First-principles data

compound & space group & case & functional & remark & energy of substitution [eV] \\
\hline
vanadium sulfide (V5S8) & C2/m & Co incorporated on the vanadium sublattice (Co(V)) (site 1 of 3), 1 in every 10 substituted & MACE-MPA-0 (machine-learned potential) & - & 1.3 \\
hafnium zirconium titanium sulfide (Hf2ZrTi2S10) & P3m1 & Bi incorporated on the Ti sublattice (BiTi) (site 1 of 2), 1 in every 6 substituted & r²SCAN+rVV10 & - & 4.2 \\
strontium silver fluoride (SrAg6F8) & R-3 & O incorporated on the F sublattice (OF) (7-fold site), 1 in every 24 substituted & r2SCAN & - & 2.6 \\
Nb-Pd compound NbPd2 & Immm & Zn incorporated on the Pd sublattice (ZnPd), 1 in every 18 substituted & optB88-vdW & doubtful: it includes the strain energy of another functional's geometry & 0.3 \\
Ta-Ni compound TaNi5 & F-43m & Fe incorporated on the Ni sublattice (FeNi) (16-fold site), 1 in every 20 substituted & LDA & doubtful: it includes the strain energy of another functional's geometry & 0.6 \\
Mg2CuGaSe4 & I-42m & S substituting for Se, 1 in 20 & optPBE-vdW & doubtful: it includes the strain energy of another functional's geometry & -0.5 \\
gadolinium thallium telluride (GdTl9Te6) & I4/m & Cd incorporated on the Tl sublattice (CdTl) (9-fold site), 1 in every 18 substituted & PBEsol & - & 0.6 \\
NbRh & P4/mmm & Mn substituting for Nb, 1 in 16 & r²SCAN+rVV10 & - & 0.7 \\